At the RPBE//r2SCAN+rVV10 level, the etch step (*O)2SiF2 + HF(g) → (*O)SiF3 + *OH (HF breaking the Si-O back bond; once the site has reacted with 1 HF) on amorphous SiO2 with 4.1 OH per nm² (at a site where one Si atom starts bonded to F at 1.57, F at 1.57, O at 1.61, O at 1.61 Å, 1.45 nm² cell) (remark: not checked against measurements; one patch of a glass that a learned potential made; one site of one small amorphous model; the surface is metastable, as it has a lower form) shows a pre-reaction adsorption energy, negative for a bound state of -0.33 eV, a ΔE from the separated reactants to the product of -0.37 eV and a reaction energy from the separated reactants to the product, at the best site found of -0.44 eV. At the HSE06-D3(BJ)//r2SCAN+rVV10 level, the reaction Si-H* + Zr(NMe2)4 → Si-Zr(NMe2)3* + HNMe2 (ligand exchange on a hydrogen-ended surface) on silicon (100)-(2×1) surface, dimer dangling bonds each saturated by one H (A = 1.18 nm² per surface cell) (remark: not checked against measurements) shows an adsorption energy prior to reaction, negative for binding of -0.81 eV, an E(separated products) − E(separated reactants) of -0.52 eV, an E(adsorbed products) − E(separated reactants), before desorption of -0.96 eV and an E_des of the gaseous product of 0.44 eV. According to ωB97M-V//r2SCAN+rVV10, the reaction SiH2Cl2(g) + Cl* → H* + SiHCl3(g) (exchange with a surface group; the two bonds swap partners) at a surface Ge atom on Cl-terminated Ge(110) (A = 1.36 nm² per surface cell) (remark: not checked against measurements; includes the strain of a crowded layer) has an adsorption energy prior to reaction, negative for binding of -0.35 eV, an E(separated products) − E(separated reactants) of -0.70 eV, an E(adsorbed products) − E(separated reactants), before desorption of -1.07 eV and an E_des of the gaseous product of 0.37 eV. At the rev-vdW-DF2//r2SCAN+rVV10 level, the reaction SiH3CH3(g) → SiH2CH3* + H* (dissociative adsorption; SiH2CH3 goes to the Ge atom and H to the Si atom) at the two atoms of one dimer (bare Si and bare Ge) on H/Si(001)-(2×1), H-covered everywhere but the reaction site (A = 2.36 nm² per surface cell) (remark: not checked against measurements) shows an adsorption energy prior to reaction, negative for binding of -0.48 eV and a ΔE_rxn from the separated reactants to the product of -1.91 eV. According to rev-vdW-DF2//r2SCAN+rVV10, the reaction H(g) + H* → H2(g) (abstraction by a radical) at a surface N atom on H-terminated AlN(000-1) (θ(H) = 3/4, in-plane cell area 1.00 nm²) (remark: not checked against measurements) has an adsorption energy prior to reaction, negative for binding of -0.12 eV, an E(separated products) − E(separated reactants) of -0.08 eV, an E(adsorbed products) − E(separated reactants), before desorption of -0.15 eV and an E_des of the gaseous product of 0.07 eV.